Calculated properties

[DFT (PBEsol)] Ir2PaLu (space group C2/m): density ρ = 16.27 g/cm3, density of states at the Fermi level = 0.81 per eV per atom
[DFT (PBEsol)] Cr3Ag4K2O12 (space group P1): density ρ = 4.35 g/cm3
[r2SCAN meta-GGA] VO2 (space group Imma): density ρ = 4.20 g/cm3, energy relative to competing phases = 37 meV per atom, E_coh = 6.05 eV atom⁻¹, density of states at the Fermi level = 0.23 per eV per atom [measured: VO2 (P21/c): density 4.654 g/cm³, cohesive energy 5.96 eV per atom (heats of formation)]
[r2SCAN meta-GGA] SrPt4B4 (space group I4/m): density ρ = 12.16 g/cm3, density of states at the Fermi level = 0.204 per eV per atom
[r2SCAN meta-GGA] Hf2TaNi4 (space group I4/mmm): density ρ = 12.48 g/cm3, E_coh = 5.88 eV atom⁻¹, density of states at the Fermi level = 0.46 per eV per atom
[r2SCAN meta-GGA] ZnMn2 (space group I4/mmm): density ρ = 6.80 g/cm3, energy relative to competing phases = -19 meV per atom, E_coh = 2.74 eV atom⁻¹, density of states at the Fermi level = 0.63 per eV per atom
[r2SCAN meta-GGA] Bi2Fe2Mo2O13 (space group P312): density ρ = 5.21 g/cm3, E_coh = 4.92 eV atom⁻¹
[DFT (PBE)] LaPSe (space group Pnma): density ρ = 5.66 g/cm3, energy relative to competing phases = 54 meV per atom, E_coh = 4.94 eV atom⁻¹, density of states at the Fermi level = 0.04 per eV per atom
[r2SCAN meta-GGA] SnGaFe6 (space group Fm-3m): density ρ = 8.34 g/cm3, energy relative to competing phases = 76 meV per atom, E_coh = 4.25 eV atom⁻¹, density of states at the Fermi level = 0.43 per eV per atom
[r²SCAN+D4] GeI2Br (space group C2/m): density ρ = 4.07 g/cm3, energy relative to competing phases = 6 meV per atom
[r²SCAN+rVV10] SnPbTl2F6 (space group R3): density ρ = 7.38 g/cm3, energy relative to competing phases = 42 meV per atom, E_coh = 3.90 eV atom⁻¹
[r²SCAN+U] MnAgF3 (space group Pnma): density ρ = 5.41 g/cm3, energy relative to competing phases = 19 meV per atom
[r²SCAN+U] SrFe3O4 (space group Pm-3n): density ρ = 5.33 g/cm3, energy relative to competing phases = 100 meV per atom
[r²SCAN+rVV10] PbTa2S2 (space group P-3m1): density ρ = 10.09 g/cm3, energy relative to competing phases = 117 meV per atom, E_coh = 5.92 eV atom⁻¹, density of states at the Fermi level = 0.56 per eV per atom
[DFT (PBE)] Re2B3 (space group P6_3/mmc): density ρ = 13.76 g/cm3, energy relative to competing phases = 13 meV per atom, E_coh = 7.27 eV atom⁻¹, density of states at the Fermi level = 0.32 per eV per atom
[r²SCAN+U] Li2FeSiO4 (space group Imma): density ρ = 3.14 g/cm3, energy relative to competing phases = 46 meV per atom
[r2SCAN meta-GGA] Tl3RbTe4 (space group C2): density ρ = 6.96 g/cm3, energy relative to competing phases = 23 meV per atom, E_coh = 2.47 eV atom⁻¹
[DFT (PBE)] KF3 (space group Im-3), ISPIN = 1: density ρ = 1.78 g/cm3, E_coh = 2.24 eV atom⁻¹, density of states at the Fermi level = 3.29 per eV per atom
[r2SCAN meta-GGA] Ta2Ba4O9 (space group P321), ISPIN = 1: density ρ = 6.98 g/cm3, E_coh = 6.52 eV atom⁻¹
[r2SCAN meta-GGA] AuPd3S4 (space group P4_2/m): density ρ = 7.42 g/cm3, energy relative to competing phases = 22 meV per atom, E_coh = 3.80 eV atom⁻¹, density of states at the Fermi level = 0.30 per eV per atom
[r2SCAN meta-GGA] AlInMgTe4 (space group I-4): density ρ = 4.68 g/cm3, energy relative to competing phases = -1 meV per atom, E_coh = 3.08 eV atom⁻¹
[DFT (PBE)] sodium peroxide (Na2O2) (space group Cmce): density ρ = 2.40 g/cm3, E_coh = 3.15 eV atom⁻¹ [measured: Na2O2 (hexagonal, P-62m): density 2.6 g/cm³]
[DFT (PBE)] Bi4Ni3Zr3 (space group I-43d), ISPIN = 1: density ρ = 10.38 g/cm3, E_coh = 4.64 eV atom⁻¹
[r2SCAN meta-GGA] KSi2N3 (space group Cmc21): density ρ = 3.40 g/cm3, energy relative to competing phases = 21 meV per atom, E_coh = 5.21 eV atom⁻¹
[r2SCAN meta-GGA] CsSb2F7 (space group C2/m): density ρ = 4.38 g/cm3, E_coh = 3.80 eV atom⁻¹
[r2SCAN meta-GGA] zeta-niobium(V) oxide: density ρ = 5.22 g/cm3, energy relative to competing phases = -75 meV per atom, E_coh = 6.76 eV atom⁻¹ [measured: density 5.29 g/cm³ (B, X-ray); Nb2O5 (phase not stated): cohesive energy 6.85 eV per atom (atomization enthalpy at 298 K, from measured heats, thermochemical cycle)]
[r2SCAN meta-GGA] Al3Ag4Pd2Li3 (space group I4/mmm): density ρ = 6.96 g/cm3, E_coh = 3.35 eV atom⁻¹, density of states at the Fermi level = 0.27 per eV per atom
[r²SCAN+U+rVV10] MnRbO2 (space group Pmmn): density ρ = 5.03 g/cm3
[r²SCAN+rVV10] Rb2TaBr6 (space group I4/mmm): density ρ = 4.78 g/cm3, energy relative to competing phases = -16 meV per atom, E_coh = 3.61 eV atom⁻¹
[r²SCAN+D4] SCl3F3 (space group I-4): density ρ = 1.93 g/cm3, energy relative to competing phases = 81 meV per atom
[r²SCAN+rVV10] CrSr2Cl6 (space group P-1): density ρ = 3.26 g/cm3, E_coh = 4.11 eV atom⁻¹
[DFT (PBE)] LiReO4 (space group P-43m): density ρ = 5.09 g/cm3, energy relative to competing phases = 65 meV per atom, E_coh = 5.53 eV atom⁻¹ [measured: LiReO4 (phase not stated): density 4.61 g/cm³]